First-principles data

When IrLaBr in P-3m1, no. 164 is calculated with r2SCAN+rVV10, the magnitude of e²qQ/h at the Br site is 12.7 MHz and the highest NQR transition frequency for Br is 6.33 MHz.

When CdLiFrO2 in C2/m, no. 12 is calculated with HSE06, the calculated Eg is 2.49 eV.

We ran r2SCAN + spin-orbit coupling on LiRb2As in Cmcm, no. 63 and found that its magnitude of the valence-band spin splitting is 0.00 meV, its VB spin-splitting coefficient α is 0.00 eV Å, its conduction-band spin splitting is 0.00 meV and its k-linear conduction-band spin-splitting coefficient is 0.00 eV Å.

When Be2RbCsAs2 in Cm, no. 8 is calculated with r2SCAN+rVV10, the average Cs Bader charge is 0.72 e, the average Rb Bader charge is 0.78 e, the average Be Bader charge is 1.56 e and the average As Bader charge is -2.31 e.